Calculated properties

## NH3 adlayer on Al-terminated NiAl(100), 1.0 nm² cell
optB88-vdW//rev-vdW-DF2 results
remark: not checked against measurements
average binding energy per adsorbate at 7.0 per nm², with negative meaning bound: -0.89 eV
average binding energy per adsorbate at 8.0 per nm², with negative meaning bound: -0.77 eV